At the r²SCAN+rVV10 level, one Ne atom in organosilicate glass (SiCOH) in porous form (methyl:Si = 2:3, cell formula Si₂₇C₁₈O₄₅H₅₄) (remark: not checked against measurements; the glass is a bond-switching model; in some cells what the saddle joins is unconfirmed, or a lower path may be missing, or the top is approximate, as no saddle converged) shows a median permeation barrier over 5 cells (highest point on the lowest-barrier path through the glass, relative to the free gas) of -0.05 eV, a ZPVE-corrected permeation energy barrier (top of the easiest percolation path through the glass, free gas taken as zero, median over 5 cells) of -0.04 eV, a median migration energy Em of 5 model cells (deepest site to the peak of the lowest-barrier path across the glass) of 0.07 eV and a migration energy Em including zero-point energy (highest point of the easiest path across the glass, relative to the most stable site, 5-cell median) of 0.06 eV. According to r²SCAN+rVV10, one NH3 molecule in amorphous SiO₂ (OH/Si = 1/6, modeled as Si₃₆O₇₅H₆) (at one cell's bottleneck, in a ring of 10 Si and 10 O atoms, centred 2.21 Å from the nearest atom of the undisturbed glass, closest contact H to O 2.02 Å) (remark: not checked against measurements; the glass is a bond-switching model; a lower path may be missing) has a permeation barrier (highest point on the lowest-barrier path through the glass, relative to the free gas) of 0.33 eV, a migration barrier from the lowest-energy site to the highest saddle point on the most favorable path through the glass of 1.25 eV and a ZPVE contribution to the permeation energy barrier of 0.12 eV. At the PBE0-D3(BJ) on r²SCAN+rVV10 geometries level, one CO molecule in hydrogenated amorphous silicon carbide (SiC:H) with 42% H (modelled as Si40C44H60) (at one cell's bottleneck, in a ring of 9 Si and 9 C atoms, centred 1.53 Å from the nearest atom of the undisturbed glass, closest contact C to H 1.86 Å) (remark: not checked against measurements; the glass is a bond-switching model; for the intact gas, which may also react with the glass; a lower path may be missing) shows a permeation barrier (highest point on the lowest-barrier path through the glass, relative to the free gas) of 1.78 eV and a migration barrier from the lowest-energy site to the highest saddle point on the most favorable path through the glass of 1.83 eV. At the r²SCAN+rVV10 level, one Ar atom in Si₄O₅N₂ (amorphous) (at one cell's bottleneck, in a ring of 6 Si, 1 N and 5 O atoms, centred 1.97 Å from the nearest atom of the undisturbed glass, closest contact Ar to O 2.54 Å) (remark: not checked against measurements; a learned potential made the glass) shows a permeation barrier (highest point on the lowest-barrier path through the glass, relative to the free gas) of 2.15 eV, a migration barrier from the lowest-energy site to the highest saddle point on the most favorable path through the glass of 2.42 eV and a ZPVE contribution to the permeation energy barrier of 0.03 eV. At the PBE0-D3(BJ) on r²SCAN+rVV10 geometries level, one CH4 molecule in hydrogenated amorphous silicon carbonitride (SiCN:H) with 21% H (modelled as Si46N32C26H28) (at one cell's bottleneck, in a ring of 7 Si, 5 C and 2 N atoms, centred 1.33 Å from the nearest atom of the undisturbed glass, closest contact H to H 1.50 Å) (remark: not checked against measurements; the glass is a bond-switching model; bonds of the glass change; for the intact gas, which may also react with the glass) shows a permeation barrier (highest point on the lowest-barrier path through the glass, relative to the free gas) of 4.60 eV and a migration barrier from the lowest-energy site to the highest saddle point on the most favorable path through the glass of 5.04 eV. According to r²SCAN+rVV10, one CH4 molecule in SiO₂ (amorphous) (remark: not checked against measurements; a learned potential made the glass) has a median permeation barrier over 5 cells (highest point on the lowest-barrier path through the glass, relative to the free gas) of 1.43 eV, a ZPVE-corrected permeation energy barrier (top of the easiest percolation path through the glass, free gas taken as zero, median over 5 cells) of 1.57 eV, a median migration energy Em of 5 model cells (deepest site to the peak of the lowest-barrier path across the glass) of 1.72 eV and a migration energy Em including zero-point energy (highest point of the easiest path across the glass, relative to the most stable site, 5-cell median) of 1.80 eV. According to PBE0-D3(BJ) on r²SCAN+rVV10 geometries, one Ne atom in amorphous SiOCN with 11% H (modelled as Si40O40N18C10H14) (at one cell's bottleneck, in a ring of 7 Si, 2 N and 5 O atoms, centred 1.73 Å from the nearest atom of the undisturbed glass, closest contact Ne to O 2.31 Å) (remark: not checked against measurements; the glass is a bond-switching model) has a permeation barrier (highest point on the lowest-barrier path through the glass, relative to the free gas) of 1.14 eV and a migration barrier from the lowest-energy site to the highest saddle point on the most favorable path through the glass of 1.22 eV. According to rev-vdW-DF2 on r²SCAN+rVV10 geometries, one H2O molecule in a-C:H with a hydrogen content of 36 at.% (simulation cell C₉₆H₅₄) (at one cell's bottleneck, in a ring of 21 C atoms, centred 1.31 Å from the nearest atom of the undisturbed glass, closest contact H to C 1.73 Å) (remark: not checked against measurements; the glass is a bond-switching model; for the intact gas, which may also react with the glass) has a permeation barrier (highest point on the lowest-barrier path through the glass, relative to the free gas) of 0.98 eV and a migration barrier from the lowest-energy site to the highest saddle point on the most favorable path through the glass of 1.49 eV. According to r²SCAN+rVV10, one HF molecule in a-SiCN:H (39 at.% H, Si₃₆N₂₂C₂₈H₅₄) (remark: not checked against measurements; the glass is a bond-switching model; for the intact gas, which may also react with the glass; in some cells a lower path may be missing, or the barrier is only a lower bound for its path, or the top is approximate, as no saddle converged, or what the saddle joins is unconfirmed) has a median permeation barrier over 5 cells (highest point on the lowest-barrier path through the glass, relative to the free gas) of -0.19 eV, a ZPVE-corrected permeation energy barrier (top of the easiest percolation path through the glass, free gas taken as zero, median over 5 cells) of -0.16 eV, a median migration energy Em of 5 model cells (deepest site to the peak of the lowest-barrier path across the glass) of 0.61 eV and a migration energy Em including zero-point energy (highest point of the easiest path across the glass, relative to the most stable site, 5-cell median) of 0.59 eV. According to PBE0-D3(BJ) on r²SCAN+rVV10 geometries, one CO2 molecule in hydrogen-free silicon oxycarbide glass with 9 atomic percent carbon (simulated as Si₄₂C₁₀O₆₄) (remark: not checked against measurements; the glass is a bond-switching model; for the intact gas, which may also react with the glass; in some cells one of the path's saddles is unconfirmed, so the barrier may be too low) has a median permeation barrier over 5 cells (highest point on the lowest-barrier path through the glass, relative to the free gas) of 0.43 eV and a median migration energy Em of 5 model cells (deepest site to the peak of the lowest-barrier path across the glass) of 0.90 eV. At the r²SCAN on r²SCAN+rVV10 geometries level, one H2O molecule in amorphous Si₂₈B₆P₄O₇₅ (BPSG, 3 B : 2 P : 14 Si) (remark: not checked against measurements; the glass is a bond-switching model; in some cells a lower path may be missing) shows a median permeation barrier over 5 cells (highest point on the lowest-barrier path through the glass, relative to the free gas) of 0.20 eV and a median migration energy Em of 5 model cells (deepest site to the peak of the lowest-barrier path across the glass) of 0.84 eV. According to r²SCAN+rVV10, one Xe atom in a-BN with sp² hybridization (remark: not checked against measurements; the glass is a bond-switching model) has a median permeation barrier over 5 cells (highest point on the lowest-barrier path through the glass, relative to the free gas) of 4.78 eV, a ZPVE-corrected permeation energy barrier (top of the easiest percolation path through the glass, free gas taken as zero, median over 5 cells) of 4.80 eV, a median migration energy Em of 5 model cells (deepest site to the peak of the lowest-barrier path across the glass) of 4.93 eV and a migration energy Em including zero-point energy (highest point of the easiest path across the glass, relative to the most stable site, 5-cell median) of 4.93 eV.